DFT results

DFT (PBEsol) gives Sr3As2 (P-3m1) a CBM effective mass of 0.42 m0.
PBEsol+D3(BJ) gives ordered BaSi0.25Ge0.75N2 (P-4) a CBM effective mass of 0.92 m0.
HSE06+D3 predicts that a sheet of HfSSe (C2/c) (1L nanosheet) (remark: doubtful) has a CBM effective mass of 0.38 m0.
HSE06+D3 gives SiBiTe3 (R-3) a CBM effective mass of 0.15 m0.
DFT (LDA) predicts that Ag2HfCl6 (P-31m) has a CBM effective mass of 0.61 m0.
r2SCAN+D3(BJ)-ATM predicts that Sc2MoO6 (P4_2/mnm) (remark: doubtful) has a CBM effective mass of 3.49 m0.
HSE06+D3(BJ) predicts that a sheet of InGeTe3 (P-31m) (2 monolayers) (remark: doubtful) has a CBM effective mass of 0.33 m0.
vdW-DF3-opt2 gives SrCa2Te3 (Immm) (remark: doubtful) a CBM effective mass of 0.35 m0.
r2SCAN+D4 gives BaAgInP2 (C2/m) a CBM effective mass of 0.16 m0.
r2SCAN+D3(BJ) predicts that a sheet of AgAuCl4 (C2/c) (1L nanosheet) has a CBM effective mass of 2.32 m0.
DFT (r2SCAN) gives a sheet of PbGe2Br6 (C2/m) (2 monolayers) a CBM effective mass of 0.31 m0.
DFT (r2SCAN) predicts that LaSeO3F (P2_1/m) has a CBM effective mass of 2.65 m0.
r2SCAN+D3(BJ) gives ScSbO4 (P21/c) a CBM effective mass of 0.48 m0.
HISS gives NiV2F12 (P-1) (remark: doubtful) a CBM effective mass of 7.65 m0.
HLE16 gives ordered In0.5Al0.25Ga0.25Se (P1) a CBM effective mass of 0.26 m0.
DFT (LDA) gives ordered Mg0.25Hg0.25Zn0.5Te (I-4) a CBM effective mass of 0.07 m0.
AK13 gives Mg2SnGe2O8 (C2/m) a CBM effective mass of 0.47 m0.
hybrid DFT (HSE06) predicts that NaScP2O7 (C2) (remark: doubtful) has a CBM effective mass of 2.66 m0.
DFT (r2SCAN) gives AcCdPO (P4/nmm) a CBM effective mass of 0.29 m0.
PBEsol+D3 gives ordered BaIn0.5Ga1.5O4 (R-3m) a CBM effective mass of 0.27 m0.
DFT (r2SCAN) predicts that Cd5ZnS4TeSe (Pm) has a CBM effective mass of 0.13 m0.
DFT (r2SCAN) gives BaSiTe3 (P-1) a CBM effective mass of 0.81 m0.
DFT (LDA) gives a sheet of CaS2C2O6F6 (R-3) (1L nanosheet) a CBM effective mass of 0.73 m0.
DFT (LDA) gives ZnAg2SiS4 (Fmm2) a CBM effective mass of 0.19 m0.
DFT (r2SCAN) gives K2TlPO4 (Imm2) (remark: doubtful) a CBM effective mass of 1.13 m0.
HSEsol+SOC predicts that BaRa3Te4 (Pm-3m) has a CBM effective mass of 0.36 m0.
GLLB-SC gives Ge3SeTe2 (P3m1) a CBM effective mass of 0.27 m0.
r2SCAN+rVV10+SOC gives ordered Pb2CdS1.5Se1.5 (C2/m) a CBM effective mass of 0.20 m0.
LAK gives YTaN2O (Pmc2_1) (remark: doubtful) a CBM effective mass of 1.08 m0.
SCAN+rVV10 gives Rh4Bi3PS4 (R3) a CBM effective mass of 0.46 m0.
r2SCAN+D3(BJ) predicts that a sheet of LuInI6 (C2) (2 monolayers) has a CBM effective mass of 1.16 m0.
rVV10 gives a sheet of HfPtS3Se (Pm) (1L nanosheet) a CBM effective mass of 0.39 m0.